Calculations on face-centered cubic Pb(100) deposited on cubic ZnS(100) with r2SCAN+rVV10 (remark: this method failed a lab check: work of separation) yield a W_sep of 0.532 J m-2.
With r2SCAN+rVV10, we obtain for B1 KF(100) deposited on tetragonal CuAlS2(101) a W_sep of 0.237 J m-2, a shortest film–substrate distance of 2.03 Å and an interfacial dipole shift of -1.01 eV.
Calculations on monoclinic HfZrO4(001) [ferroelectric hafnia (100)] deposited on orthorhombic LaBO3(101) with r2SCAN+rVV10 yield a W_sep of 1.47 J m-2, a shortest film–substrate distance of 1.55 Å and an interfacial dipole shift of 1.57 eV.
Calculations on rhombohedral LaAlO3(0001) deposited on rhombohedral LiRhO2(0001) with r2SCAN+rVV10 yield a W_sep of 1.51 J m-2, a shortest film–substrate distance of 1.85 Å and an interfacial dipole shift of 1.39 eV.
Calculations on rutile-type RuO2(100) deposited on fcc Ni(110) with r2SCAN+rVV10 yield a W_sep of 2.70 J m-2, a shortest film–substrate distance of 1.85 Å and a work function of RuO2 minus that of Ni of 1.51 eV.
With r2SCAN+rVV10, we obtain for Pna21 ZnSiN2(010) on Pna21 MgSiN2(010) a W_sep of 4.84 J m-2, a shortest film–substrate distance of 1.75 Å and an interfacial dipole shift of 0.978 eV.
With r2SCAN+rVV10, we obtain for hexagonal CdS(11-20) deposited on tetragonal CuAlS2(110) a W_sep of 0.449 J m-2, a shortest film–substrate distance of 2.24 Å and an interfacial dipole shift of -0.515 eV.
Calculations on F-43m ZnTe(110) on P42/mnm GeO2(110) with r2SCAN+rVV10 yield a W_sep of 0.877 J m-2, a shortest film–substrate distance of 2.03 Å and an interfacial dipole shift of -0.861 eV.